Relaxed structures from a DFT study of interstitial Co at the perfect screw dislocation in Ge (Fd-3m)

They can include metastable forms and reference structures, such as a clean host or a free molecule. Learned potentials proposed many of the starting structures, and made any amorphous part.

The defect in the dipole's cell (CoGe576, charge +1, net moment 2 μB), relaxed in r2SCAN:
577
Lattice="21.2816 -19.7002 2.0054 20.7081 19.7002 -2.014 0 0 16.0607" pbc="T T T"
Ge 30.171 10.254 -1.003
Ge 27.838 9.481 -0.773
Ge 13.868 6.899 -0.659
Ge 13.873 9.357 -0.723
Ge 25.521 6.196 -0.561
Ge 16.19 10.201 -0.585
Ge 23.176 10.286 -0.566
Ge 16.192 12.662 -0.552
Ge 25.489 13.59 -0.606
Ge 18.555 6.137 -0.488
Ge 20.869 6.982 -0.478
Ge 20.859 9.442 -0.522
Ge 23.169 12.747 -0.514
Ge 18.505 13.505 -0.473
Ge 18.587 3.68 -0.342
Ge 18.482 15.963 -0.335
Ge 20.787 16.823 -0.314
Ge 20.724 19.278 -0.054
Ge 14.191 -0.475 0.049
Ge 16.448 0.379 -0.033
Ge 40.828 0.411 0.003
Ge 5.84 0.472 0.084
Ge 30.09 0.543 0.314
Ge 25.743 -3.665 0.411
Ge 14.115 -2.938 0.373
Ge 5.715 2.92 0.373
Ge 36.082 3.631 0.403
Ge 28.059 -2.812 0.568
Ge 33.745 2.822 0.551
Ge 8.048 3.669 0.629
Ge 11.826 -6.295 0.747
Ge 11.836 -3.876 0.668
Ge 8.046 6.148 0.732
Ge 30.46 -6.973 0.874
Ge 31.348 6.974 0.879
Ge 10.358 9.415 1.011
Ge 31.357 9.435 0.952
Ge 9.472 -6.985 1.084
Ge 10.36 6.948 1.091
Ge 32.781 -6.184 1.221
Ge 28.996 6.277 1.214
Ge 12.695 10.187 1.235
Ge 32.75 -3.701 1.343
Ge 28.983 3.855 1.293
Ge 26.677 10.289 1.286
Ge 26.675 12.758 1.348
Ge 7.065 -2.775 1.439
Ge 12.754 2.797 1.404
Ge 15.052 6.105 1.398
Ge 17.364 9.4 1.441
Ge 24.35 9.472 1.423
Ge 15.014 13.464 1.445
Ge 22.042 6.168 1.538
Ge 17.371 6.94 1.491
Ge 24.357 7.012 1.458
Ge 19.68 10.242 1.484
Ge 19.671 12.7 1.53
Ge 21.984 13.546 1.518
Ge 4.751 -3.642 1.563
Ge 35.126 -2.934 1.633
Ge 26.704 2.921 1.589
Ge 15.072 3.643 1.55
Ge 10.755 -0.568 1.673
Ge 19.761 2.857 1.702
Ge 22.066 3.708 1.678
Ge 21.952 16.002 1.663
Ge 35.003 -0.466 1.888
Ge 26.636 0.457 1.91
Ge 17.541 -0.454 2.036
Ge 24.377 -0.398 1.992
Ge 2.297 0.44 1.988
Ge 12.972 0.369 1.964
Ge 19.841 0.403 1.982
Ge 37.326 0.384 1.985
Ge 6.975 -0.34 2.115
Ge 20.044 -16.835 2.275
Ge 22.35 -15.982 2.297
Ge 22.231 -3.699 2.303
Ge 17.594 -2.91 2.278
Ge 24.536 -2.844 2.348
Ge 22.322 -13.524 2.434
Ge 19.953 -7.001 2.439
Ge 22.267 -6.157 2.449
Ge 15.286 -3.755 2.383
Ge 37.26 2.831 2.361
Ge 4.546 3.74 2.387
Ge 17.658 -12.763 2.477
Ge 24.637 -12.685 2.51
Ge 17.647 -10.301 2.529
Ge 24.633 -10.224 2.544
Ge 19.965 -9.46 2.484
Ge 15.3 -6.212 2.523
Ge 15.335 -13.6 2.571
Ge 26.953 -6.923 2.62
Ge 10.626 -2.893 2.614
Ge 12.984 -9.496 2.736
Ge 26.95 -9.381 2.686
Ge 12.988 -7.045 2.742
Ge 29.305 -3.656 2.699
Ge 32.532 3.664 2.689
Ge 29.292 -6.129 2.817
Ge 9.201 3.006 2.763
Ge 32.541 6.13 2.812
Ge 9.104 0.596 3.047
Ge 30.093 0.6 2.952
Ge 30.174 10.268 3.018
Ge 33.979 -7.059 3.237
Ge 8.299 -6.129 3.163
Ge 30.185 3.011 3.222
Ge 11.549 6.111 3.17
Ge 8.316 -3.655 3.283
Ge 11.553 3.641 3.315
Ge 27.844 7.018 3.287
Ge 13.865 9.395 3.298
Ge 27.845 9.479 3.273
Ge 31.607 -2.878 3.373
Ge 13.873 6.929 3.363
Ge 16.191 10.208 3.433
Ge 23.173 10.277 3.446
Ge 25.485 13.577 3.396
Ge 18.547 6.13 3.524
Ge 25.522 6.202 3.462
Ge 20.863 6.975 3.533
Ge 20.855 9.434 3.489
Ge 16.186 12.666 3.468
Ge 23.166 12.737 3.497
Ge 18.499 13.513 3.545
Ge 36.304 -3.783 3.629
Ge 3.547 -2.837 3.631
Ge 16.264 2.817 3.617
Ge 25.539 3.744 3.592
Ge 38.603 -2.908 3.695
Ge 23.235 2.893 3.708
Ge 18.575 3.67 3.668
Ge 18.477 15.973 3.687
Ge 20.782 16.827 3.708
Ge 38.543 -0.452 3.942
Ge 27.962 -0.343 3.868
Ge 3.382 -0.394 3.986
Ge 21.005 -0.421 4.021
Ge 16.309 0.371 3.988
Ge 23.288 0.439 3.989
Ge 33.955 0.383 4.02
Ge 40.844 0.404 3.991
Ge 20.699 19.28 3.989
Ge 13.99 -0.49 4.098
Ge 5.639 0.459 4.066
Ge 23.524 -16.807 4.277
Ge 18.867 -16.024 4.32
Ge 18.762 -3.731 4.303
Ge 21.067 -2.876 4.279
Ge 31.745 -0.559 4.32
Ge 18.789 -6.189 4.44
Ge 25.736 -3.643 4.422
Ge 14.112 -2.938 4.387
Ge 5.713 2.922 4.391
Ge 36.068 3.65 4.434
Ge 18.834 -13.564 4.463
Ge 25.807 -13.503 4.52
Ge 21.151 -12.719 4.452
Ge 21.14 -10.259 4.494
Ge 23.459 -9.417 4.536
Ge 16.474 -7.028 4.518
Ge 23.451 -6.955 4.483
Ge 28.051 -2.777 4.542
Ge 14.166 -12.782 4.629
Ge 16.479 -9.487 4.553
Ge 25.771 -6.11 4.58
Ge 11.779 -3.688 4.644
Ge 33.747 2.812 4.584
Ge 28.129 -12.689 4.695
Ge 14.164 -10.327 4.694
Ge 28.128 -10.232 4.709
Ge 11.781 -6.167 4.749
Ge 7.993 3.858 4.685
Ge 8.001 6.278 4.763
Ge 30.464 -6.99 4.893
Ge 31.352 6.961 4.89
Ge 30.457 -9.451 4.965
Ge 10.364 9.425 5.026
Ge 31.354 9.426 4.964
Ge 9.466 -6.966 5.111
Ge 10.356 6.964 5.099
Ge 32.818 -6.3 5.228
Ge 29.039 6.155 5.247
Ge 32.827 -3.881 5.304
Ge 12.693 10.206 5.281
Ge 26.659 10.314 5.3
Ge 7.076 -2.817 5.419
Ge 29.036 3.676 5.355
Ge 15.051 6.089 5.41
Ge 24.344 9.472 5.44
Ge 26.658 12.77 5.367
Ge 12.765 2.759 5.452
Ge 17.371 6.933 5.509
Ge 24.347 7.013 5.474
Ge 17.366 9.395 5.455
Ge 19.684 10.239 5.498
Ge 19.677 12.7 5.54
Ge 15.015 13.481 5.467
Ge 21.993 13.549 5.53
Ge 4.758 -3.663 5.563
Ge 35.101 -2.933 5.605
Ge 26.706 2.923 5.607
Ge 15.081 3.622 5.569
Ge 22.034 6.172 5.551
Ge 9.073 0.549 5.689
Ge 19.753 2.859 5.712
Ge 22.058 3.714 5.689
Ge 21.966 16.009 5.673
Ge 35.191 -0.47 5.922
Ge 26.827 0.475 5.895
Ge 17.535 -0.457 6
Ge 6.858 -0.389 5.979
Ge 24.51 -0.389 6.003
Ge 19.818 0.404 5.969
Ge 37.448 0.381 6.009
Ge 12.855 0.324 6.128
Ge 2.291 0.437 6.056
Ge 20.05 -16.842 6.286
Ge 22.356 -15.993 6.308
Ge 22.244 -3.689 6.322
Ge 17.585 -2.911 6.283
Ge 22.328 -13.533 6.447
Ge 15.281 -3.76 6.401
Ge 24.555 -2.836 6.373
Ge 37.281 2.825 6.363
Ge 4.542 3.74 6.4
Ge 17.659 -12.752 6.496
Ge 24.643 -12.692 6.525
Ge 17.651 -10.293 6.546
Ge 19.969 -9.452 6.503
Ge 19.959 -6.994 6.458
Ge 15.3 -6.217 6.53
Ge 22.275 -6.149 6.466
Ge 15.34 -13.589 6.599
Ge 24.631 -10.233 6.558
Ge 26.947 -6.953 6.627
Ge 9.202 2.873 6.63
Ge 12.978 -9.494 6.721
Ge 26.957 -9.419 6.693
Ge 12.978 -7.034 6.706
Ge 29.264 -3.664 6.675
Ge 32.503 3.646 6.717
Ge 29.27 -6.135 6.821
Ge 10.627 -3.021 6.777
Ge 32.523 6.121 6.833
Ge 31.721 -0.615 6.955
Ge 30.171 10.255 7.03
Ge 10.726 -0.612 7.062
Ge 8.278 -6.125 7.189
Ge 31.615 -3.027 7.226
Ge 11.529 6.106 7.177
Ge 33.976 -7.037 7.298
Ge 8.276 -3.657 7.332
Ge 11.513 3.633 7.298
Ge 27.833 7.032 7.254
Ge 13.873 9.359 7.304
Ge 27.837 9.482 7.258
Ge 30.195 2.88 7.382
Ge 13.867 6.9 7.37
Ge 16.19 10.201 7.446
Ge 25.489 13.589 7.424
Ge 18.555 6.138 7.543
Ge 25.521 6.197 7.47
Ge 20.859 9.442 7.508
Ge 23.176 10.286 7.464
Ge 16.192 12.662 7.474
Ge 23.168 12.747 7.516
Ge 36.285 -3.763 7.595
Ge 3.57 -2.841 7.637
Ge 16.282 2.825 7.644
Ge 25.532 3.74 7.611
Ge 20.869 6.982 7.553
Ge 18.506 13.506 7.558
Ge 38.586 -2.908 7.719
Ge 23.226 2.893 7.714
Ge 18.587 3.68 7.689
Ge 18.487 15.964 7.688
Ge 20.79 16.823 7.716
Ge 33.85 0.332 7.873
Ge 38.537 -0.456 8.003
Ge 3.522 -0.393 8.008
Ge 20.978 -0.421 8.009
Ge 27.848 -0.387 8.028
Ge 16.449 0.379 7.997
Ge 23.278 0.437 7.955
Ge 40.818 0.407 8.033
Ge 20.721 19.278 7.974
Ge 14.191 -0.474 8.079
Ge 5.84 0.471 8.115
Ge 23.517 -16.806 8.303
Ge 18.876 -16.018 8.329
Ge 18.753 -3.726 8.313
Ge 21.058 -2.875 8.288
Ge 30.064 0.553 8.317
Ge 25.746 -3.665 8.44
Ge 14.115 -2.938 8.404
Ge 5.715 2.92 8.404
Ge 36.074 3.629 8.431
Ge 18.841 -13.561 8.474
Ge 25.809 -13.502 8.545
Ge 21.155 -12.719 8.462
Ge 21.143 -10.261 8.507
Ge 23.46 -9.42 8.55
Ge 16.465 -7.029 8.535
Ge 23.449 -6.962 8.499
Ge 18.78 -6.186 8.454
Ge 14.148 -12.771 8.647
Ge 16.473 -9.488 8.569
Ge 25.768 -6.127 8.592
Ge 28.063 -2.815 8.583
Ge 33.759 2.764 8.556
Ge 14.146 -10.303 8.707
Ge 11.836 -3.875 8.699
Ge 8.048 3.669 8.659
Ge 28.123 -12.667 8.762
Ge 28.124 -10.214 8.754
Ge 11.826 -6.295 8.778
Ge 8.046 6.148 8.762
Ge 30.458 -6.976 8.898
Ge 31.349 6.974 8.912
Ge 30.461 -9.443 8.98
Ge 10.358 9.415 9.039
Ge 31.358 9.435 8.984
Ge 9.472 -6.984 9.116
Ge 10.361 6.948 9.121
Ge 28.996 6.281 9.247
Ge 32.774 -6.177 9.254
Ge 28.984 3.861 9.328
Ge 12.696 10.185 9.265
Ge 26.677 10.29 9.318
Ge 32.772 -3.7 9.354
Ge 12.754 2.797 9.434
Ge 15.052 6.105 9.427
Ge 26.675 12.758 9.379
Ge 7.065 -2.775 9.469
Ge 17.371 6.941 9.523
Ge 24.357 7.013 9.489
Ge 17.364 9.401 9.472
Ge 24.35 9.472 9.454
Ge 19.681 10.242 9.515
Ge 15.013 13.465 9.474
Ge 21.985 13.546 9.549
Ge 4.751 -3.642 9.594
Ge 35.099 -2.93 9.595
Ge 26.705 2.924 9.619
Ge 15.072 3.643 9.58
Ge 22.042 6.168 9.569
Ge 19.672 12.701 9.559
Ge 10.755 -0.567 9.703
Ge 19.761 2.857 9.733
Ge 22.066 3.708 9.709
Ge 21.951 16.003 9.694
Ge 34.994 -0.484 9.897
Ge 26.626 0.46 9.939
Ge 24.37 -0.397 10.023
Ge 2.295 0.44 10.019
Ge 12.972 0.369 9.994
Ge 19.842 0.403 10.013
Ge 37.309 0.38 10.012
Ge 17.541 -0.454 10.067
Ge 6.975 -0.34 10.145
Ge 20.043 -16.838 10.305
Ge 22.348 -15.983 10.327
Ge 22.229 -3.7 10.331
Ge 17.594 -2.91 10.308
Ge 15.287 -3.755 10.413
Ge 24.532 -2.843 10.373
Ge 37.26 2.828 10.385
Ge 4.546 3.74 10.418
Ge 22.321 -13.525 10.464
Ge 17.657 -12.763 10.507
Ge 24.636 -12.686 10.54
Ge 19.965 -9.461 10.514
Ge 19.952 -7.001 10.469
Ge 22.266 -6.157 10.479
Ge 15.336 -13.604 10.6
Ge 17.647 -10.302 10.559
Ge 24.632 -10.225 10.574
Ge 26.95 -6.925 10.649
Ge 15.3 -6.212 10.554
Ge 10.626 -2.892 10.645
Ge 26.949 -9.383 10.715
Ge 29.302 -3.658 10.717
Ge 32.544 3.644 10.692
Ge 12.985 -9.495 10.767
Ge 12.988 -7.045 10.772
Ge 29.289 -6.131 10.841
Ge 9.201 3.006 10.793
Ge 32.544 6.114 10.837
Ge 30.087 0.598 10.956
Ge 30.174 10.268 11.049
Ge 9.105 0.596 11.078
Ge 8.299 -6.128 11.194
Ge 30.195 3.006 11.248
Ge 11.549 6.112 11.2
Ge 33.978 -7.06 11.26
Ge 8.316 -3.654 11.314
Ge 11.553 3.641 11.345
Ge 27.844 7.019 11.32
Ge 13.866 9.393 11.326
Ge 27.845 9.48 11.305
Ge 31.614 -2.891 11.377
Ge 13.874 6.927 11.393
Ge 25.485 13.577 11.427
Ge 25.522 6.202 11.494
Ge 20.856 9.434 11.52
Ge 16.19 10.211 11.464
Ge 23.173 10.277 11.477
Ge 16.186 12.671 11.497
Ge 23.167 12.737 11.527
Ge 36.32 -3.773 11.556
Ge 16.264 2.817 11.648
Ge 25.539 3.744 11.623
Ge 18.547 6.129 11.554
Ge 20.863 6.975 11.564
Ge 18.5 13.514 11.576
Ge 38.613 -2.904 11.723
Ge 3.547 -2.838 11.663
Ge 23.236 2.893 11.739
Ge 18.575 3.67 11.699
Ge 18.475 15.973 11.718
Ge 20.78 16.828 11.74
Ge 27.96 -0.338 11.892
Ge 3.382 -0.394 12.015
Ge 38.541 -0.448 11.963
Ge 16.309 0.371 12.019
Ge 23.288 0.439 12.022
Ge 33.96 0.377 12.025
Ge 40.843 0.406 12.02
Ge 20.7 19.281 12.017
Ge 13.99 -0.49 12.129
Ge 21.005 -0.421 12.053
Ge 5.639 0.459 12.096
Ge 23.523 -16.807 12.306
Ge 18.866 -16.025 12.348
Ge 18.762 -3.732 12.333
Ge 21.067 -2.877 12.309
Ge 31.753 -0.572 12.304
Ge 25.725 -3.645 12.447
Ge 14.112 -2.938 12.418
Ge 5.713 2.922 12.421
Ge 18.833 -13.565 12.492
Ge 21.15 -12.72 12.482
Ge 21.139 -10.26 12.524
Ge 16.474 -7.029 12.549
Ge 23.448 -6.956 12.513
Ge 18.788 -6.19 12.47
Ge 28.037 -2.774 12.549
Ge 36.071 3.648 12.457
Ge 25.807 -13.504 12.55
Ge 16.479 -9.489 12.583
Ge 23.458 -9.418 12.566
Ge 25.768 -6.112 12.608
Ge 33.752 2.805 12.599
Ge 14.165 -12.786 12.657
Ge 28.128 -12.69 12.725
Ge 14.164 -10.33 12.724
Ge 28.126 -10.233 12.739
Ge 11.78 -3.688 12.675
Ge 7.992 3.858 12.716
Ge 11.781 -6.167 12.779
Ge 8 6.277 12.793
Ge 30.459 -6.994 12.918
Ge 31.354 6.955 12.913
Ge 30.456 -9.455 12.994
Ge 31.355 9.421 12.992
Ge 9.466 -6.966 13.141
Ge 10.355 6.962 13.13
Ge 10.361 9.423 13.057
Ge 32.818 -6.324 13.261
Ge 32.823 -3.901 13.316
Ge 29.042 6.15 13.277
Ge 12.693 10.195 13.312
Ge 26.659 10.315 13.331
Ge 29.043 3.668 13.383
Ge 15.051 6.088 13.441
Ge 26.658 12.771 13.398
Ge 7.076 -2.816 13.45
Ge 12.764 2.759 13.482
Ge 17.371 6.933 13.538
Ge 24.347 7.012 13.505
Ge 17.365 9.395 13.485
Ge 24.344 9.472 13.471
Ge 19.684 10.239 13.528
Ge 15.006 13.47 13.5
Ge 4.758 -3.663 13.594
Ge 35.139 -2.978 13.569
Ge 26.71 2.922 13.636
Ge 15.081 3.621 13.6
Ge 22.033 6.172 13.582
Ge 19.677 12.7 13.571
Ge 21.993 13.549 13.561
Ge 9.073 0.549 13.719
Ge 19.753 2.858 13.743
Ge 22.058 3.714 13.719
Ge 21.965 16.009 13.705
Ge 35.191 -0.443 13.946
Ge 26.834 0.474 13.927
Ge 17.535 -0.457 14.031
Ge 6.858 -0.388 14.009
Ge 24.514 -0.389 14.036
Ge 19.818 0.403 14
Ge 37.462 0.378 14.045
Ge 2.293 0.437 14.086
Ge 12.855 0.324 14.158
Ge 20.05 -16.841 14.314
Ge 22.356 -15.993 14.338
Ge 17.586 -2.911 14.314
Ge 15.281 -3.761 14.432
Ge 22.243 -3.689 14.353
Ge 24.554 -2.835 14.405
Ge 37.279 2.824 14.39
Ge 4.543 3.74 14.431
Ge 22.327 -13.533 14.477
Ge 17.659 -12.754 14.526
Ge 19.968 -9.453 14.533
Ge 19.958 -6.994 14.489
Ge 22.274 -6.149 14.497
Ge 15.34 -13.591 14.628
Ge 24.642 -12.692 14.555
Ge 17.65 -10.294 14.576
Ge 24.63 -10.234 14.589
Ge 15.3 -6.218 14.56
Ge 26.956 -9.421 14.723
Ge 12.978 -7.035 14.736
Ge 26.941 -6.955 14.657
Ge 29.205 -3.676 14.694
Ge 9.202 2.873 14.661
Ge 32.502 3.644 14.734
Ge 12.978 -9.495 14.75
Ge 10.627 -3.021 14.808
Ge 29.269 -6.146 14.851
Ge 31.725 -0.609 14.937
Ge 32.523 6.119 14.86
Ge 10.726 -0.612 15.093
Ge 8.278 -6.125 15.219
Ge 31.568 -3.052 15.245
Ge 11.529 6.106 15.208
Ge 33.975 -7.049 15.328
Ge 11.513 3.632 15.328
Ge 27.833 7.03 15.282
Ge 8.277 -3.656 15.362
Ge 30.202 2.866 15.411
Ge 36.294 -3.769 15.635
Co 33.961 -2.172 15.568
Ge 25.533 3.739 15.64
Ge 3.57 -2.841 15.667
Ge 16.282 2.825 15.674
Ge 23.227 2.893 15.744
Ge 38.593 -2.897 15.755
Ge 33.858 0.394 15.896
Ge 3.523 -0.392 16.038
Ge 20.98 -0.421 16.04
Ge 38.547 -0.449 16.039
Ge 23.281 0.436 15.986
Ge 27.866 -0.385 16.059
Ge 23.517 -16.805 16.333
Ge 18.754 -3.726 16.344
Ge 21.059 -2.875 16.32
Ge 18.877 -16.019 16.359
Ge 18.84 -13.562 16.504
Ge 21.155 -12.72 16.493
Ge 21.142 -10.261 16.538
Ge 23.448 -6.961 16.529
Ge 18.78 -6.186 16.484
Ge 25.81 -13.501 16.576
Ge 16.473 -9.488 16.6
Ge 23.459 -9.421 16.58
Ge 16.465 -7.029 16.565
Ge 25.769 -6.126 16.624
Ge 14.148 -12.773 16.676
Ge 14.145 -10.304 16.737
Ge 28.124 -12.666 16.793
Ge 28.124 -10.212 16.786
Ge 30.462 -9.442 17.012
